Calculated properties

We ran r²SCAN+rVV10 on BF3 on amorphous HfO2 bearing 6.7 nm⁻² F (non-dissociative adsorption, θ = 0.84 nm⁻²) (remark: one small patch, and a learned potential made the glass; the surface is metastable, as it has a lower form) and found that its minimum F-Hf distance between adsorbate F and surface Hf is 2.23 Å, its minimum B-O distance between adsorbate B and surface O is 1.46 Å and its maximum adsorption-induced B–F bond length change is 0.169 Å.